DFT results

Ba₃LaInO₆(112̄0) (space group R3̄c, no. 167), top layer 2 Ba, then 2 O, from the bulk band edges by DFT-HSE06 -> ionization energy 4.44 eV
ordered Cs₀.₇₅Na₀.₂₅Pb(110) (space group Cmcm, no. 63), top layer 2 Cs, then Pb, from the bulk band edges by DFT-r2SCAN -> ionization energy 2.25 eV